Computed values

compound & case & functional & remark & result \\
\hline
gaseous HfCl3(OH) & name: trichloro(hydroxo)hafnium & PBE0-D3(BJ)//ωB97X-D3(BJ) & not checked against measurements & vertical ionization energy 11.18 eV; adiabatic ionization energy 10.88 eV; adiabatic electron affinity 0.64 eV; anion vertical detachment energy 2.15 eV \\
gaseous SnCl3 & name: tin trichloride & ωB97M-V//ωB97X-D3(BJ) & not checked against measurements & vertical ionization energy 9.64 eV; adiabatic ionization energy 8.67 eV; vertical electron affinity 3.30 eV; adiabatic electron affinity 4.09 eV; anion vertical detachment energy 4.57 eV \\
gaseous GeHMeCl & name: chlorohydrido(methyl)germanium & PBE0-D3(BJ)//ωB97X-D3(BJ) & not checked against measurements & vertical ionization energy 8.43 eV; adiabatic ionization energy 7.42 eV; vertical electron affinity 1.22 eV; adiabatic electron affinity 2.03 eV; anion vertical detachment energy 2.62 eV \\
gaseous Cu(CO)2 & name: dicarbonylcopper & CCSD(T)//ωB97X-D3(BJ) & not checked against measurements & vertical ionization energy 5.88 eV; adiabatic ionization energy 5.82 eV; vertical electron affinity 0.73 eV; adiabatic electron affinity 0.84 eV; anion vertical detachment energy 0.88 eV \\